crystal	space group	case	theory	remark	result
Zintl phase InNa	-	-	PW91	-	D(E) averaged from about 0.2 eV below to about 0.2 eV above EF 0.257 states/eV per atom; mean Fermi velocity ⟨vF⟩ 7.334 10⁵ m/s
cubic BiPtRhLi	F-43m, No. 216	at 6 GPa	DFT (PBE)	doubtful: the average over energy may be far from the value at the Fermi level itself, and can even change the other way	D(E) averaged from about 0.2 eV below to about 0.2 eV above EF 0.897 states/eV per atom
trigonal ReWS3Se	P3m1, No. 156	-	PBE+D3(BJ)	-	D(E) averaged from about 0.2 eV below to about 0.2 eV above EF 0.478 states/eV per atom; DOS spin polarization near EF 16.29 %; Hill shear modulus 30.49 GPa; Hill-averaged Young's modulus 76.32 GPa; C11 127.0 GPa; C12 57.22 GPa
GaAlO3	Pm-3m	-	DFT (r2SCAN)	-	D(E) averaged from about 0.2 eV below to about 0.2 eV above EF 0.361 states/eV per atom